{"compound": "cubic BaHfS3", "space_group": "Pm-3m", "system": "neutral Hf_Ba defect, 40-atom supercell, referenced to the pure elements", "method": "PBE", "remark": "doubtful", "defect formation energy [eV]": 7.05}
{"compound": "orthorhombic HfW(1 0 0) surface", "space_group": "Cmmm", "system": "slab thickness = 10.0 Å", "method": "PBE", "surface energy [J/m2]": 2.26}
{"compound": "trigonal ordered In0.5Ga0.5Se", "space_group": "P-3m1", "system": "two-dimensional structure, 3 ML", "method": "LDA", "cleavage energy [J/m2]": 0.15}
{"compound": "trigonal TaMoS2Se2", "space_group": "P3m1", "system": "Nb_Mo defect, 1 out of 4", "method": "PBE+D3(BJ)", "lattice constant a [Å]": 3.313, "lattice constant c [Å]": 12.26, "mean distance from the doped site to its 6 nearest neighbours [Å]": 2.514, "change in volume per atom [%]": 0.876}
{"compound": "YInSSe2", "system": "Ca_Y defect in a sheet, 14.3% Ca doping", "method": "PBEsol", "height between the outermost atoms [Å]": 6.362, "mean distance from the doped site to its 3 nearest neighbours [Å]": 2.663, "change in area per atom [%]": -0.485}
{"compound": "TaNbO5", "space_group": "P21/m", "system": "(010) surface, 5.7 Å film", "method": "r2SCAN", "theoretical band gap [eV]": 2.66}
{"compound": "orthorhombic NiSi", "space_group": "Pnma", "system": "Al_Si defect, 1 out of 16", "method": "PET-OMat-S (machine-learned potential)", "substitution energy [eV]": -0.13}
{"compound": "tetragonal TiPtGe", "space_group": "I-4m2", "system": "neutral Ge_i defect, 24-atom supercell, +0.8% in-plane biaxial strain, (001)-oriented in the ordered crystal's frame, pure-element reservoirs", "method": "SevenNet-l3i5+D3(BJ) (machine-learned potential)", "defect formation energy [eV]": 1.34}
{"compound": "WSeTe", "space_group": "P63mc", "system": "Sn substituting for W, under -1.5% of biaxial strain in the (0001) plane, 1 in 8", "method": "PBE+D3(BJ)", "substitution energy [eV]": 3.42}
{"compound": "tetragonal Mg2SnPCl3", "space_group": "P4/mmm", "system": "Al_Sn defect, 1 out of 4", "method": "PBE", "lattice constant a [Å]": 5.416, "lattice constant c [Å]": 5.446, "mean distance from the doped site to its 6 nearest neighbours [Å]": 2.550, "change in volume per atom [%]": -3.779}
{"compound": "tetragonal FeCo2PtNi4", "space_group": "P-4m2", "method": "PBEsol", "lattice constant a [Å]": 3.560, "lattice constant c [Å]": 7.024}
{"compound": "spinel ZnGa2O4", "space_group": "Fd-3m", "system": "neutral V_Ga defect, 28-atom supercell, referenced to the pure elements", "method": "revPBE+D3", "remark": "doubtful: it includes the strain energy of another functional's geometry", "defect formation energy [eV]": 9.34}